compound & symmetry & system & method & remark & result \\
\hline
Zr$_{2}$CN & No. 6 & Cl on the C site (Cl$_\text{C}$) (site 2 of 4), doped with 25% chlorine & LAK & - & density of states within about 0.4 eV of the Fermi level 0.304 states/eV per atom \\
SnSi$_{4}$C$_{3}$Ge$_{2}$ & No. 156 & - & AM05 & - & density of states within about 0.4 eV of the Fermi level 0.168 states/eV per atom \\
Y$_{3}$InP$_{4}$ & No. 221 & - & optB88-vdW & - & density of states within about 0.4 eV of the Fermi level 0.235 states/eV per atom \\
AgO & P42/mmc & N substituting for O, 6.25% N & DFT (PBEsol) & - & density of states within about 0.4 eV of the Fermi level 0.468 states/eV per atom \\
Co$_{3}$NiSi$_{4}$ & No. 146 & neutral missing Si atom (v$_\text{Si}$) (next to 6 Co, 1 Ni and 6 Si), 32 atoms per supercell & DFT-LDA & - & density of states within about 0.4 eV of the Fermi level 0.354 states/eV per atom \\
Fe$_{3}$O$_{4}$ (iron(II,III) oxide) & No. 227 & Mn on the Fe site (Mn$_\text{Fe}$) (4-fold site), 1 in every 12 substituted & WC & not the ground state & density of states within about 0.4 eV of the Fermi level 0.819 states/eV per atom; spin polarisation near the Fermi level -85.86 %; net spin moment of the cell 25 μB; largest spin moment on one atom 3.971 μB \\
LiCdC$_{12}$ & No. 191 & Pb on the Cd site (Pb$_\text{Cd}$), 1 in every 4 substituted & DFT (PBE) & - & density of states within about 0.4 eV of the Fermi level 0.214 states/eV per atom \\
NbMoCN & No. 156 & neutral missing N atom (v$_\text{N}$), 36 atoms per supercell & DFT (PBE) & - & density of states within about 0.4 eV of the Fermi level 0.402 states/eV per atom \\
SrGa$_{2}$ (strontium digallide) & No. 191 & neutral missing Sr atom (v$_\text{Sr}$), 24 atoms per supercell & TPSS & - & density of states within about 0.4 eV of the Fermi level 0.517 states/eV per atom \\
Co$_{2}$Ni$_{2}$GeSi$_{3}$ & No. 6 & - & r2SCAN meta-GGA & - & density of states within about 0.4 eV of the Fermi level 0.324 states/eV per atom \\
TiTaSi$_{4}$ & No. 38 & - & r2SCAN+SOC & - & density of states within about 0.4 eV of the Fermi level 0.389 states/eV per atom \\
Ti$_{2}$NbCo$_{8}$Al & No. 25 & - & DFT (PBE) & - & density of states within about 0.4 eV of the Fermi level 1.358 states/eV per atom; spin polarisation near the Fermi level -9.96 %; largest spin moment on one atom 0.269 μB \\
CoNi$_{3}$Si$_{8}$ & No. 47 & neutral missing Si atom (v$_\text{Si}$) (next to 4 Ni), 24 atoms per supercell & PW91 & - & density of states within about 0.4 eV of the Fermi level 0.286 states/eV per atom \\
AuZn & No. 166 & - & DFT (PBE) & - & density of states within about 0.4 eV of the Fermi level 0.293 states/eV per atom \\
Hf$_{2}$S$_{2}$SeTe & No. 156 & neutral missing Se atom (v$_\text{Se}$), 24 atoms per supercell & rVV10 & doubtful & density of states within about 0.4 eV of the Fermi level 0.396 states/eV per atom \\
Cu$_{2}$FI & No. 156 & - & DFT (PBEsol) & doubtful & density of states within about 0.4 eV of the Fermi level 0.108 states/eV per atom \\
CrB-type calcium monosilicide & No. 63 & neutral interstitial O atom (O$_\text{i}$), 32 atoms per supercell & DFT (PBE) & - & density of states within about 0.4 eV of the Fermi level 0.383 states/eV per atom \\
TaC (tantalum carbide) & No. 216 & - & DFT (PBE) & - & density of states within about 0.4 eV of the Fermi level 0.376 states/eV per atom \\
MoN & P63/mmc & - & vdW-DF-cx & - & density of states within about 0.4 eV of the Fermi level 0.416 states/eV per atom \\
Ti$_{2}$NbMoN$_{4}$ & No. 156 & - & DFT (PBE) & - & density of states within about 0.4 eV of the Fermi level 0.547 states/eV per atom \\
Zr5CN4 & R-3m & - & DFT (PBEsol) & - & density of states within about 0.4 eV of the Fermi level 0.285 states/eV per atom \\
AlCu & R-3m & - & DFT (PBEsol) & - & density of states within about 0.4 eV of the Fermi level 0.323 states/eV per atom \\
CoNiSi$_{2}$ & No. 31 & Zn on the Ni site (Zn$_\text{Ni}$), doped with 12.5% zinc & DFT-LDA & - & density of states within about 0.4 eV of the Fermi level 0.325 states/eV per atom \\
CaRh2 & Fd-3m & neutral Rh-on-Ca antisite, 24-atom cell & DFT (PBEsol) & - & density of states within about 0.4 eV of the Fermi level 1.122 states/eV per atom \\